{"compound": "SnGe", "space_group": "I-4m2", "method": "DFT (PBE)", "mass per unit volume [g/cm^3]": 5.297, "mean distance to the closest neighbouring atom [Å]": 2.691, "average distance between Ge and its 4 nearest neighbours [Å]": 2.691, "average distance between Sn and its 4 nearest neighbours [Å]": 2.691}
{"compound": "L12 CuPt₃", "method": "DFT (PBEsol)", "mass per unit volume [g/cm^3]": 19.00, "mean distance to the closest neighbouring atom [Å]": 2.716, "a-axis length [Å]": 3.842, "average distance between Cu and its 12 nearest neighbours [Å]": 2.716, "average distance between Pt and its 12 nearest neighbours [Å]": 2.716}
{"compound": "monoclinic SnSi₅Ge₃C₃", "space_group": "Cm", "method": "DFT (PBEsol)", "mass per unit volume [g/cm^3]": 4.418, "mean distance to the closest neighbouring atom [Å]": 2.045, "a-axis length [Å]": 11.91, "b [Å]": 3.516, "c lattice constant [Å]": 10.28, "angle between the a and c axes of the conventional cell [deg]": 116.4}
{"compound": "rhombohedral ScAl₂BiO₆", "space_group": "R3", "method": "DFT (PBEsol)", "mass per unit volume [g/cm^3]": 6.461, "mean distance to the closest neighbouring atom [Å]": 1.955, "a-axis length [Å]": 5.224, "c lattice constant [Å]": 13.18, "average distance between Sc and its 6 nearest neighbours [Å]": 2.157, "average distance between Al and its 6 nearest neighbours [Å]": 1.923}
{"compound": "tetragonal Al₄AsP₃O₁₆", "space_group": "I4̄", "method": "DFT (PBEsol)", "mass per unit volume [g/cm^3]": 2.333, "mean distance to the closest neighbouring atom [Å]": 1.611, "a-axis length [Å]": 7.117, "c lattice constant [Å]": 14.95, "average distance between As and its 4 nearest neighbours [Å]": 1.697, "average distance between P and its 4 nearest neighbours [Å]": 1.545}
{"compound": "monoclinic HfSn₂N₄", "space_group": "P2₁/m", "method": "DFT (PBEsol)", "mass per unit volume [g/cm^3]": 6.824, "mean distance to the closest neighbouring atom [Å]": 2.041, "a-axis length [Å]": 8.358, "b [Å]": 3.462, "c lattice constant [Å]": 8.807, "angle between the a and c axes of the conventional cell [deg]": 115.7}
{"compound": "Al6SbAs5", "space_group": "P31m", "method": "DFT (PBEsol)", "mass per unit volume [g/cm^3]": 3.815, "mean distance to the closest neighbouring atom [Å]": 2.476, "a-axis length [Å]": 7.037, "c lattice constant [Å]": 6.681, "average distance between Sb and its 4 nearest neighbours [Å]": 2.638, "average distance between As and its 4 nearest neighbours [Å]": 2.467}
{"compound": "orthorhombic Cs₂SnI₃Cl₃", "space_group": "Fmm2", "method": "DFT (PBE)", "mass per unit volume [g/cm^3]": 3.783, "mean distance to the closest neighbouring atom [Å]": 2.968, "a-axis length [Å]": 11.36, "b [Å]": 11.52, "c lattice constant [Å]": 11.70, "average nearest-neighbor distance for iodine atoms [Å]": 2.885}
{"compound": "monoclinic IrNi₂Pt₂Al₅", "space_group": "Cm", "method": "DFT (PBEsol)", "mass per unit volume [g/cm^3]": 9.672, "mean distance to the closest neighbouring atom [Å]": 2.486, "a-axis length [Å]": 12.07, "b [Å]": 4.021, "c lattice constant [Å]": 6.972, "angle between the a and c axes of the conventional cell [deg]": 122.1}
{"compound": "monoclinic Ge₂BiSbTe₂Se₃", "space_group": "Cm", "method": "DFT (PBEsol)", "mass per unit volume [g/cm^3]": 6.457, "mean distance to the closest neighbouring atom [Å]": 2.698, "a-axis length [Å]": 13.00, "b [Å]": 5.846, "c lattice constant [Å]": 9.149, "angle between the a and c axes of the conventional cell [deg]": 134.2}
{"compound": "L10 AgPd", "method": "DFT (PBEsol)", "mass per unit volume [g/cm^3]": 11.48, "mean distance to the closest neighbouring atom [Å]": 2.780, "average distance between Ag and its 12 nearest neighbours [Å]": 2.798, "average distance between Pd and its 12 nearest neighbours [Å]": 2.798}
{"compound": "Sn4Pt4S8Te3Se5", "space_group": "Cm", "method": "PBE+D3(BJ)", "mass per unit volume [g/cm^3]": 7.196, "mean distance to the closest neighbouring atom [Å]": 2.580, "a-axis length [Å]": 13.05, "b [Å]": 7.551, "c lattice constant [Å]": 10.72, "angle between the a and c axes of the conventional cell [deg]": 90.05}
{"compound": "cubic Nb₆AlGa", "space_group": "Pm3̄", "method": "r2SCAN meta-GGA", "mass per unit volume [g/cm^3]": 7.851, "mean distance to the closest neighbouring atom [Å]": 2.633, "a-axis length [Å]": 5.172, "average distance between Ga and its 12 nearest neighbours [Å]": 2.900, "average distance between Al and its 12 nearest neighbours [Å]": 2.883}
{"compound": "tetragonal Sr₂TeSe", "space_group": "P4/mmm", "method": "DFT (PBEsol)", "mass per unit volume [g/cm^3]": 4.780, "mean distance to the closest neighbouring atom [Å]": 3.212, "average distance between Te and its 6 nearest neighbours [Å]": 3.213, "average distance between Se and its 6 nearest neighbours [Å]": 3.213}
{"compound": "BaZrO3", "space_group": "Imma", "method": "DFT (PBEsol)", "mass per unit volume [g/cm^3]": 6.240, "mean distance to the closest neighbouring atom [Å]": 2.265, "a-axis length [Å]": 5.926, "b [Å]": 8.381, "c lattice constant [Å]": 5.926, "average distance between Ba and its 5 nearest neighbours [Å]": 2.952, "lab value": "BaZrO3 (cubic perovskite, Pm-3m): density = 6.23 g/cm³ (theoretical density)"}
{"compound": "CoIr3C", "space_group": "P4/mmm", "method": "DFT (PBE)", "mass per unit volume [g/cm^3]": 16.92, "mean distance to the closest neighbouring atom [Å]": 2.151, "a-axis length [Å]": 4.026, "c lattice constant [Å]": 3.921, "average distance between Co and its 2 nearest neighbours [Å]": 1.960, "average distance between Ir and its 2 nearest neighbours [Å]": 2.279}
{"compound": "Si2GeC", "space_group": "Cm", "method": "DFT (PBEsol)", "mass per unit volume [g/cm^3]": 3.911, "mean distance to the closest neighbouring atom [Å]": 2.035, "a-axis length [Å]": 12.59, "b [Å]": 3.443, "c lattice constant [Å]": 6.104, "angle between the a and c axes of the conventional cell [deg]": 115.3}
{"compound": "trigonal Al₂InGa₃As₆", "space_group": "P31m", "method": "DFT (PBEsol)", "mass per unit volume [g/cm^3]": 4.863, "mean distance to the closest neighbouring atom [Å]": 2.463, "a-axis length [Å]": 6.999, "c lattice constant [Å]": 6.661, "average distance between In and its 4 nearest neighbours [Å]": 2.614, "average distance between Al and its 4 nearest neighbours [Å]": 2.443}
{"compound": "cubic Al₄SbAs₃", "space_group": "P4̄3m", "method": "DFT (PBE)", "mass per unit volume [g/cm^3]": 3.752, "mean distance to the closest neighbouring atom [Å]": 2.523, "a-axis length [Å]": 5.859, "average distance between Sb and its 4 nearest neighbours [Å]": 2.629, "average distance between As and its 4 nearest neighbours [Å]": 2.508}
{"compound": "Be2BrCl3", "space_group": "Cm", "method": "PBE+D3(BJ)", "mass per unit volume [g/cm^3]": 2.421, "mean distance to the closest neighbouring atom [Å]": 2.053, "a-axis length [Å]": 11.30, "b [Å]": 5.260, "c lattice constant [Å]": 5.297, "angle between the a and c axes of the conventional cell [deg]": 117.1}
{"compound": "orthorhombic Zn₂Cd₂S₃Se", "space_group": "Amm2", "method": "DFT (PBE)", "mass per unit volume [g/cm^3]": 4.630, "mean distance to the closest neighbouring atom [Å]": 2.439, "a-axis length [Å]": 4.034, "b [Å]": 8.120, "c lattice constant [Å]": 11.62, "average distance between Zn and its 4 nearest neighbours [Å]": 2.411}
{"compound": "rhombohedral AlIn₃Sb₃N", "space_group": "R3m", "method": "DFT (PBE)", "mass per unit volume [g/cm^3]": 5.511, "mean distance to the closest neighbouring atom [Å]": 2.357, "a-axis length [Å]": 8.606, "c lattice constant [Å]": 10.58, "average nearest-neighbor distance for indium atoms [Å]": 2.308, "average nearest-neighbor distance for aluminum atoms [Å]": 1.898}
{"compound": "monoclinic Al₆PSb₃As₂", "space_group": "Pm", "method": "r2SCAN meta-GGA", "mass per unit volume [g/cm^3]": 3.827, "mean distance to the closest neighbouring atom [Å]": 2.506, "a-axis length [Å]": 7.223, "b [Å]": 4.167, "c lattice constant [Å]": 10.21, "angle between the a and c axes of the conventional cell [deg]": 90.12}
{"compound": "cubic Ag₂O", "method": "DFT (PBE)", "mass per unit volume [g/cm^3]": 6.906, "mean distance to the closest neighbouring atom [Å]": 2.084, "a-axis length [Å]": 4.812, "average distance between Ag and its 2 nearest neighbours [Å]": 2.084, "lab value": "density = 7.143 g/cm³, a = 4.74 Å (C3 (cuprite type), diffraction)"}